First-principles data

dissociative attachment process e + OsOCl2 → Cl + OsOCl⁻ in the gas phase by CCSD(T)//ωB97X-D3(BJ) (remark: not checked against measurements; some of this molecule's thresholds have a large triples correction) → thermochemical threshold energy at 0 K 1.25 eV